Calculated properties

compound  symmetry  functional  remark  excess enthalpy over a mechanical mixture of P$\bar{3}$m1 PdSe$_2$ and P$\bar{3}$m1 PdS$_2$ [meV/atom]
Pd4SeS7  P3m1  HSE03  doubtful: it includes the strain energy of another functional's geometry  2.796